DFT results

[DFT (r2SCAN)] BrCl2ScY (space group C2/m): electronic dielectric constant = 6.12
[DFT (r2SCAN)] O5Sb2Ti (space group Pbcn): mean atomic volume = 14.4 Å3/atom
[DFT (r2SCAN)] Mg-Rh-Pd compound Mg4RhPd3 (space group Im-3m): mean atomic volume = 15.3 Å3/atom
[r2SCAN+rVV10] ordered Sn0.5Ge0.5S (space group Pmc2_1): magnetic moment per atom = 0.00 μB/atom
[r2SCAN+rVV10] NaGaI3Br (space group P21/c): formation enthalpy = -0.96 eV per atom
[PBE, from the optical spectrum] Sr-Pd-Pt compound Sr6PdPt (space group P312), wavelength: 633, thickness: 10: conduction-electron plasma energy = 1.76 eV
[r2SCAN+rVV10] Cl6GeSn2 (space group P2_1/c): magnetic moment per atom = 0.00 μB/atom
[DFT (r2SCAN)] AlNbV2O9 (space group C2/m): electronic dielectric constant = 5.26, minimum optical vibrational frequency = -146 cm^-1, highest zone-centre vibrational frequency including the LO shift = 1047 cm^-1, refractive index for light polarised along the slowest principal axis = 2.38, max. principal BEC of V = 7.96 e
[DFT (r2SCAN)] STe4 (space group P3_221): magnetic moment per atom = 0.00 μB/atom
[DFT (r2SCAN)] Ra2BiNbO6 (space group R-3): electron DOS mass = 2.57 m0, electron effective mass in the lightest direction = 1.13 m0, heaviest principal electron mass = 1.19 m0, energy of the next band above the CBM at the same k-point, relative to the CBM = 0.16 eV, valence-band DOS effective mass = 0.91 m0, smallest principal effective mass of holes = 0.38 m0
[r2SCAN+rVV10] Na2SnO2 (space group C2/c): mean atomic volume = 16.1 Å3/atom
[r2SCAN+rVV10] yttrium bismuth telluride YBiTe3 (space group R3m): formation enthalpy = -0.95 eV per atom
[r2SCAN+D4] AuBiBr2Se (space group Cmcm): formation enthalpy = -0.44 eV per atom
[r2SCAN+rVV10] potassium gold selenide KAuSe2 (space group P4/mbm): calculated Kane energy EP of the lowest direct interband transition = 0.02 eV, calculated energy of the absorption threshold above the fundamental gap = 0.57 eV
[hybrid DFT (HSE06)] As2Ge3Te6 (space group R-3m): calculated energy gap = 0.40 eV
[hybrid DFT (HSE06)] sodium cadmium oxide Na4CdO3 (space group Imm2): calculated smallest valence-to-conduction band separation at the same k-point = 2.62 eV